Simulation summary

We ran r2SCAN meta-GGA on O_{B} in AlB2-type YB2 (1 out of 16) and found that its energy of substitution is -2.1 eV.
We ran r²SCAN+rVV10 on Ag substituting for Cu (next to 3 Au, 5 In and 6 Ni) in Ni5AuCu2In4 in P3m1 (1 in 6) and found that its energy of substitution is 0.2 eV.
We ran DFT-LDA on Mo3B2 in P4/mbm, #127 and found that its average DOS within approximately ±0.4 eV of the Fermi level is 0.531 states/eV per atom.
When the Ta2NbWC4 (110) surface in P4mm, #99 (4.4 Å thick) is calculated with r2SCAN meta-GGA, the average DOS within approximately ±0.2 eV of the Fermi level is 0.397 states/eV per atom.
When a (11-20) film of CTa2 (approximately 8 Å thick, with Sc on the outermost Ta sites) is calculated with GGA-PBEsol, the computed energy gap is 0.0 eV.
We ran DFT-LDA on MgBe3Ge4P8 in C2, #5 and found that its excess enthalpy over a mechanical mixture of I-42d MgGeP2 and I-42d BeGeP2 is 38.58 meV/atom.
We ran GGA-PBEsol on Br_{Cl} (next to 1 Co) in Cs3CoCl5 in I4/mcm, #140 (1 out of 20) (remark: doubtful) and found that its computed width of the largest electronic gap close to EF is 0.865 eV.
We ran r²SCAN+D3(BJ) on a sheet of SnPt3S8 in P2/m, #10 (layer count 3) and found that its VBM depth below vacuum is 6.2 eV.